At the BEEF-vdW level, Heusler TaRu2Al in Fm-3m shows an average volume per atom of 14.9 Å3/atom.

According to r²SCAN, ZnGaAsS in #160 ((0001)-plane biaxial strain: +1.5%) has an average volume per atom of 21.7 Å3/atom.

At the PET-OMAD-S (machine-learned potential) level, SrMgGa4 in P-6m2 shows an average volume per atom of 20.6 Å3/atom.

According to PBEsol, YP5 in P21/m (-1.6% uniaxial strain along [010]) has an average volume per atom of 19.4 Å3/atom.